Computed values

PET-OMAD-S (machine-learned potential) predicts that ordered Ba0.5Ca0.5Te in P4/mmm has a shear modulus (Hill average) of 19.77 GPa, a Young's modulus (Hill average) of 50.32 GPa, an elastic constant C11 of 62.02 GPa, an elastic constant C12 of 36.78 GPa, an elastic constant C13 of 12.10 GPa and an elastic constant C33 of 86.32 GPa. PET-OMat-S (machine-learned potential) gives AgNi2IO6 in R3 (remark: not the ground state) a shear modulus (Hill average) of 37.10 GPa, a Young's modulus (Hill average) of 100.9 GPa, an elastic constant C11 of 200.5 GPa, an elastic constant C12 of 107.4 GPa, an elastic constant C13 of 75.16 GPa and an elastic constant C33 of 169.1 GPa.